Within HSE06 hybrid DFT, B4 Mo3 in Immm is found to have a calculated bandgap of 0.0 eV.
Pt(Ni) in gamma′-trinickel aluminide in Pm3̄m (1 in every 24 substituted) was studied in DFT (PBEsol), where its energy of substitution equals -0.4 eV.
the Cd5 O6 Zn1 (010) surface in C2/m (14.7 Å slab) was studied in optPBE-vdW (remark: doubtful: it includes the strain energy of another functional's geometry), where its surface energy equals 1.2 J/m2.
Within r2SCAN meta-GGA, K(Ta) in tantalum disilicide (TaSi₂) in P3₂12 (1 in every 9 substituted) is found to have a near-Fermi-level density of states (DOS, window half-width ≈ 0.4 eV) of 0.275 states/eV per atom.
Neutral Mo(W) in B2 WMo (32-atom host supercell) was studied in r²SCAN-L, where its near-Fermi-level density of states (DOS, window half-width ≈ 0.4 eV) equals 0.536 states/eV per atom.
Within SOGGA, Zn(Ag) in Ag1 Au6 Sn5 in Pm (1 in every 4 substituted) (remark: doubtful: it includes the strain energy of another functional's geometry) is found to have an energy of substitution of -0.5 eV.
Within AM05, a (010) surface slab of Cu1 Rh3 Zn2 (roughly 13 Å in thickness, a {110} face of the cubic parent, outermost copper substituted with gold) (remark: doubtful) is found to have a vacuum work function of 4.9 eV.
Within DFT (PBEsol), the (10-11) surface of PtAg2 in P-3m1 (4.6 Å film) is found to have a calculated bandgap of 0.0 eV.
TaNb2WCo12 in P3m1 was studied in HSE06 hybrid DFT, where its near-Fermi-level density of states (DOS, window half-width ≈ 0.4 eV) equals 0.436 states/eV per atom.
the Ir2 Ni1 O6 (001) surface in P4₂/mnm (9.2 Å slab) was studied in DFT (PBEsol), where its surface energy equals 2.7 J/m2.
Within rev-vdW-DF2, the (001) surface of SnZnGe2O6 in C2/c (10.6 Å film) (remark: doubtful: it includes the strain energy of another functional's geometry) is found to have a surface energy of 0.5 J/m2.
Sn(Te) (site 1 of 3) in 1T'-tantalum ditelluride (dopant: Sn, 5.56%) was studied in r²SCAN+D3(BJ), where its near-Fermi-level density of states (DOS, window half-width ≈ 0.4 eV) equals 0.440 states/eV per atom.